First-principles data

- clean Ir(111), reaction BCl3 → BCl2* + Cl* (dissociative adsorption), surface supercell of 1.02 nm²: r2SCAN+rVV10 TS bond length of the B–Cl bond that is cleaved 2.41 angstrom, lower bound on the imaginary frequency of the transition state 194 cm⁻¹